Simulation summary

Formula & System & Method & Remark & O 1s BE shift (initial state only) vs. mean O BE of the defect-free film [eV] & Initial-state O 1s core-level binding energy shift relative to the same atom in the defect-free structure [eV] \\
\hline
amorphous phase of InGaZnO4 (270 K/ps quench) & O atom (bonded to 1 In and 2 Ga; 3.44 Å from the defect) at interstitial H (charge -1; as a hydroxyl; nearest metals Ga at 2.5 Å, Ga at 2.6 Å, Zn at 2.6 Å, In at 2.7 Å and Ga at 2.8 Å) & r²SCAN & not checked against measurements; a learned potential made the glass; it may ionize in a larger cell; metals trap two of the electrons, and in HSE06 such forms are almost never as stable as charge +1; includes a lasting rearrangement of the glass; without the cell's charged background, about 0.2 eV higher per unit of positive charge; with the core hole its sign may differ & 0.07 & 0.04 \\